Computed values

We ran PET-OMat-S (machine-learned potential) on Ge1 Sn1 [P63mc, no. 186] and found that its lowest optical phonon frequency at Γ (imaginary shown as negative) is 30.35 cm^-1.
When Co1 Ir3 Ni2 Si3 [P3m1, no. 156] is calculated with DFT-PBEsol, the V/N is 13.5 Å3/atom.
When Al1 Ga3 In2 N6 [P3m1, no. 156] (-1.6% (11-20) biaxial strain) is calculated with DFT-PBE, the out-of-plane strain normal to (11-20) is 1.206 %.
We ran DFT-PBE on CrAlB3 [Cm] (-2% biaxial strain in the (001) plane) and found that its strain energy is 11.76 meV atom⁻¹ and its mean in-plane stress (negative in compression) is -10.60 GPa.
We ran DFT-PBEsol on Cd1 Mn1 Te2 [Cm, no. 8] (under uniaxial strain of -1.5% in the [100] direction) and found that its mh* (harmonic average over directions) is 0.484 mₑ, its largest local magnetic moment (spin contribution) is 3.998 μB, its strain energy is 0.813 meV atom⁻¹ and its stress along the uniaxial loading direction (positive for tension) is -0.515 GPa.
When AgGaSeTe [P4mm] (on the lattice of NaGaSeTe) is calculated with DFT-r2SCAN, the electronic density of states near the Fermi level (within about 0.2 eV) is 0.351 states/eV per atom and the Fermi-surface average of vF is 7.310 10⁵ m/s.
We ran DFT-PBEsol on CsPdIn [F-43m] (at 1.5 GPa) and found that its V/N is 31.1 Å3/atom.
We ran DFT-HSE06 on In2 N5 Sc3 [C2/m, no. 12] and found that its calculated bandgap is 2.82 eV.
When C40 tantalum digermanide ([0001] axis strained by +1%, remaining dimensions unchanged) is calculated with DFT-r2SCAN, the calculated bandgap is 0.00 eV. As measured, unstrained TaGe2 (C40, P6222) has a band gap of 0 eV (a metal, no gap).
When Hf4 N5 Nb1 [I4/mmm, no. 139] is calculated with PET-OMat-S (machine-learned potential), the V/N is 11.5 Å3/atom.
When I6 K3 La1 [Fm-3m, no. 225] (lattice fixed to that of K3LaBr6) is calculated with HSE06@PBE, the calculated minimum direct band gap is 4.077 eV.
When Mn1 Zn3 [Pm-3m, no. 221] is calculated with DFT-PBE (remark: not the ground state), the Debye temperature from elastic constants is 341.2 K.